DFT (r2SCAN) run on LaPt2Cu3 (010) surface (Cmmm), half a plane of LaCu termination above Cu finished: specific surface energy = 1.6 J m⁻²
r2SCAN with HSE06 band edges run on KGeH3 (P21/m), Li on Ge's site finished: transition level (+1/-1) above E_v = 1.97 eV, transition level (+1/-1) below E_c = 1.15 eV
DFT (r2SCAN) run on Co7NiSi16 (Fm-3m), V(Co)[0], lattice site 4a (0 0 0), μ_Co at the Co-rich limit finished: formation energy without structural relaxation = 2.23 eV, Δμ_tot = 0.0 μ_B
hybrid DFT (HSE06) run on anatase (TiO2), N(O)-N(O) (remark: N_O–N_O(+8) has rearranged away from the named sites; N_O–N_O(+8) may not be converged; the host may rearrange around N_O(+7); N_O(+7) may not be converged; a level of N_O–N_O may be missing) finished: pair binding energy for Fermi level at the host's own trapped hole's level (positive = bound) = -7.09 eV
r2SCAN with HSE06 band edges run on In3GaN4 (Cm), O on N's site, site 2a at 0.43 0 0.1, in equilibrium with the phases into which the crystal would decompose (remark: further charges may be stable; Its formation energy is below zero at every Fermi level, so either the crystal takes up this defect in bulk, or a competing phase that would limit it isn't listed) finished: defect formation energy ΔH_D,q (q = +1, E_F = E_V) = -1.48 eV, defect formation energy ΔH_D,q (q = 0, E_F = E_V) = -0.47 eV
hybrid DFT (HSE06) run on zinc-blende CdTe (F-43m), P(Te)-V(Cd) (remark: P_Te–v_Cd(+3) can rearrange into a lower defect; the host may rearrange around P_Te–v_Cd(+1); P_Te–v_Cd can rearrange into a lower defect) finished: transition level (+3/+1) above E_v = 0.39 eV, transition level (+3/+1) below E_c = 1.12 eV
r2SCAN with HSE06 band edges run on NaHf2(AsO4)3 (R-3c), Mg on Na's site finished: transition level (+1/-1) above E_v = 4.22 eV, transition level (+1/-1) below E_c = 1.97 eV
r2SCAN+rVV10 with HSE06 band edges run on KAgHfTe2Se (P2_1/m), V(Te), 2e (0.78, 0.25, 0.06), under optimal growth conditions for forming this defect (remark: further charges may be stable) finished: formation energy (E_F = E_g/2) = 1.30 eV
r2SCAN+rVV10 run on C11H18CdO10 (101) surface (P-1), H (out of CdC11H5O5) termination above half a plane of H, O, 2 H, 2 H, half a plane of H, 2 O, CdC11H4O5 (out of CdC11H5O5) and 3 H finished: outward shift δz of outer H atoms with respect to mid-slab = -1.10 Å
DFT (r2SCAN) run on Al2O3, Au migration by the interstitial mechanism, θ-phase, charge +1 (remark: this method missed its lab check) finished: migration barrier along [0 1 0] = 0.40 eV
r2SCAN+rVV10 run on BaLa5Te8 (I-4), (110) surface, ending in Te over La finished: workfunction = 3.5 eV
r2SCAN with HSE06 band edges run on Ag2CuAsO4 (P1), V(Cu), at the allowed chemical potentials that minimize its formation energy (remark: further charges may be stable) finished: defect formation energy ΔH_D,q (q = -1, E_F = E_V) = 1.06 eV